Q: What does GGA-PBEsol give for SiGe (#51)?
A: The theoretical band gap is 0.30 eV.
As measured, Si0.5Ge0.5 (alloy, amorphous) has an optical gap of 1.45 eV (film, hydrogenated a-Si,Ge:H, about 50 at.% Ge, glow discharge, Tauc plot).

Task: estimate the MACE-MPA-0 (machine-learned potential) result for the (110) surface of HfSiO4 (I41/amd) (9.3 Å film).
Answer: surface energy 1.22 J/m²

Q: What does GGA-PBEsol give for the (110) facet of MnFeAl2 (#123) (6.1 Å film)?
A: The mean distance to the nearest neighbour is 2.472 Å, the distance between the film's outermost nuclei is 4.344 Å and the shortest distance between two atoms is 2.431 Å.

Q: What does GGA-PBEsol give for Sb replacing Se (site 2 of 2) in NaPt2Se3 (#186) (1 in 12)?
A: The substitution energy is 1.08 eV.

Q: What does r²SCAN+rVV10 give for I replacing Te (site 4 of 4) in MoSTe (#156) (25% I)?
A: The density of states within about 0.4 eV of the Fermi level is 0.228 states/eV per atom.

Task: estimate the GGA-PBEsol result for TaWN2 (#25).
Answer: lattice constant a 2.865 Å, lattice constant b 2.892 Å, lattice constant c 5.001 Å, density 15.74 g/cm³, mean distance to the nearest neighbour 2.197 Å and mean distance from N to its 6 nearest neighbours 2.199 Å

Task: estimate the PBE+D3(BJ) result for W3MoTe8 (#6).
Answer: lattice constant a 6.273 Å, lattice constant b 3.485 Å, lattice constant c 13.54 Å, density 9.359 g/cm³, mean distance to the nearest neighbour 2.743 Å and β of the conventional cell 91.45 °

Q: What does PET-MAD-S 1.6 (machine-learned potential) give for W2MoGeSi5 (Cm)?
A: The shear modulus (Hill average) is 165.4 GPa, the Young's modulus (Hill average) is 385.5 GPa, the Poisson's ratio (Hill average) is 0.165, the longitudinal speed of sound in a polycrystal is 6.702 km/s, the transverse speed of sound in a polycrystal is 4.243 km/s and the elastic Debye temperature is 582.3 K.

Task: estimate the r²SCAN result for the (0001) facet of MgGeO3 ilmenite (13.8 Å film).
Answer: ionization potential 6.12 eV

Q: What does SCAN give for a film with its surfaces parallel to the (001) planes of YN (about 15 Å thick, with La for the outermost Y)?
A: The electron affinity is 1.48 eV.

Task: estimate the r²SCAN result for N replacing O (4-fold site) in LiMnVO4 (#63) (6.25% N) (remark: not the ground state).
Answer: net spin moment of the cell 19 μB and largest spin moment on one atom 3.998 μB

Q: What does GGA-PBE give for the (11-20) surface of CaGe2 (P-3m1) (14.2 Å film)?
A: The mean distance to the nearest neighbour is 2.721 Å, the distance between the film's outermost nuclei is 12.69 Å and the shortest distance between two atoms is 2.508 Å.

Q: What does PET-OMat-S (machine-learned potential) give for Li2TaNbS6 (R3)?
A: The volume is 20.0 Å³ per atom.

Task: estimate the HSE06@PBE result for the (110) facet of ZrGeTe4 (#36) (3.8 Å film).
Answer: electron affinity 3.52 eV

Q: What does GGA-PBEsol give for the (110) facet of NaCl-type CdSe (4.0 Å film)?
A: The electron affinity is 4.31 eV.
As measured, CdSe (P63mc) has an electron affinity of 4.95 eV (approximate value).

Task: estimate the GGA-PBEsol result for a neutral Pt vacancy (10-fold site) in Pt2Ge (P31m) (27-atom cell).
Answer: mean outward shift of the defect site's first shell of neighbours -0.119 Å and largest shift of a host atom 0.246 Å